{"formula": "diffusion of the interstitial N along the (103)[010] symmetric tilt grain boundary in C11b WSi2", "xc": "RPBE", "remark": "not checked against measurements", "segregation energy from the same defect in bulk WSi2 (negative if bound) [eV]": -1.29}